According to r2SCAN, Co4ZnGe2 in R-3m has a formation enthalpy of 0.1 eV atom⁻¹. At the r²SCAN+U+rVV10 level, Fe2BaTlBr8 in P1, no. 1 shows an E_hull of 59 meV atom⁻¹, a crystallographic density Dx of 4.36 g cm⁻³ and a formation enthalpy with spin-orbit coupling of -1.162 eV atom⁻¹. At the r²SCAN+U+rVV10 level, KCu2HfBr8 in P-1 shows a minimum copper–bromine bond distance d_min of 2.36 Å, a minimum hafnium–bromine bond distance d_min of 2.56 Å and a minimum potassium–bromine bond distance d_min of 3.20 Å. According to HSE06, Ca2GeS4 in Pnma has a calculated smallest direct gap of 3.75 eV and a calculated electronic band gap Eg with SOC included of 3.69 eV. At the r2SCAN level, Ga3Ru2Y in Cmcm, no. 63 shows a reflectance at 450 nm of 42 %, a reflectance at 550 nm of 51 %, a reflectance at 633 nm of 57 % and a reflectance at 650 nm of 58 %. At the r2SCAN level, Ga4Pd2MgSr in R-3m, no. 166 shows a mean Sr Bader volume of 21.3 Å3, a mean Mg Bader volume of 5.6 Å3, a mean Pd Bader volume of 22.9 Å3 and a mean Ga Bader volume of 21.3 Å3. According to r2SCAN, Ga6Ba5 in P63/mcm, no. 193 has a calculated E_gap of 0.0 eV. According to r²SCAN+rVV10, PaBaTl2Cl8 in Pmmm, no. 47 has a minimum protactinium–chlorine bond distance d_min of 2.72 Å, a minimum barium–chlorine bond distance d_min of 3.09 Å and a minimum thallium–chlorine bond distance d_min of 3.09 Å. According to r²SCAN+U, V3P4O16 in P21/c, no. 14 has a 46 component of the elastic stiffness tensor in Voigt notation of 9.0 GPa. According to r2SCAN, SnPt2Mg8 in C2/m, no. 12 has a 44 component of the elastic stiffness tensor in Voigt notation of 44.1 GPa, a 55 component of the elastic stiffness tensor in Voigt notation of 15.4 GPa, a 66 component of the elastic stiffness tensor in Voigt notation of 31.8 GPa, a 15 component of the elastic stiffness tensor in Voigt notation of -9.5 GPa, a 25 component of the elastic stiffness tensor in Voigt notation of 3.4 GPa and a 35 component of the elastic stiffness tensor in Voigt notation of -1.7 GPa. At the HSE06 level, K3NaCr2Br9 in P-3m1 shows a calculated E_gap of 0.4 eV. At the r2SCAN level, PtPd in Pmmn, no. 59 shows an unscreened plasma energy of the conduction electrons of 6.71 eV, a smallest principal value of unscreened ħω_p of 6.43 eV, a localised surface plasmon Q factor (−ε1/ε2) for 633 nm light of 0.99, a solar absorptance at zero transmittance of 22 %, a visible transmittance T_vis at a film thickness of 10 nm of 20 % and a width of the hyperbolic region of 0.00 eV.